At the r2SCAN, from the optical spectrum level, CdAl5O8 (F-43m) shows an intraband plasma frequency of 3.01 eV.
At the r2SCAN+D4, from the optical spectrum level, Zr3Se (P4_2/n) shows an intraband plasma frequency of 1.44 eV.
According to r2SCAN, from the optical spectrum, Y3Se2S (Immm) has an intraband plasma frequency of 5.34 eV.
At the r2SCAN+rVV10, from the optical spectrum level, Hf5Ge3 (P6_3/mcm) shows an intraband plasma frequency of 3.11 eV.
According to r2SCAN, from the optical spectrum, La3BiTe2 (P-3m1) has an intraband plasma frequency of 3.64 eV.
At the r2SCAN+rVV10, from the optical spectrum level, ZrNi2Zn3 (P6/mmm) shows an intraband plasma frequency of 4.47 eV.
At the r2SCAN, from the optical spectrum level, Mn4FeGe (Cmmm) shows an intraband plasma frequency of 2.82 eV.
According to r2SCAN+rVV10, from the optical spectrum, Ag2Te3 (Fdd2) has an intraband plasma frequency of 2.87 eV.
At the r2SCAN, from the optical spectrum level, Y3Cu2Ga7 (Cmmm) shows an intraband plasma frequency of 4.63 eV.
According to r2SCAN, from the optical spectrum, Heusler Cu2TiAl has an intraband plasma frequency of 4.84 eV.
According to r2SCAN, from the optical spectrum, Mn2Pd4AlSn (R-3m) has an intraband plasma frequency of 5.86 eV.
According to r2SCAN+D4, from the optical spectrum, Sc4SbTe3 (I4/mmm) has an intraband plasma frequency of 4.08 eV.
At the r2SCAN, from the optical spectrum level, ZrNbSb (I4/mmm) shows an intraband plasma frequency of 3.43 eV.
At the r2SCAN, from the optical spectrum level, CaYSi2 (Pmmn) shows an intraband plasma frequency of 2.93 eV.
According to PBEsol, from the optical spectrum, Bi2Ru2O7 (Fd-3m) (wavelength: 633, thickness: 10) has an intraband plasma frequency of 1.04 eV.
According to r2SCAN, from the optical spectrum, La2Rh2Sn (P4/mbm) has an intraband plasma frequency of 3.47 eV.